First-principles data

LiBiO2 in Ibam
functional: r2SCAN+D4
DOS effective mass of electrons m_de: 1.65 m_0
minimum CB to CB+1 separation ΔE_min around the CBM: 0.00 eV
smallest principal value of the conduction-band effective mass tensor: 0.18 m_0
vertical energy gap from the conduction band edge to the next band up: 0.17 eV
DOS effective mass m_d* for holes: 3.39 m_0
closest approach in energy of the top valence band to the next lower band around the VBM: 0.20 eV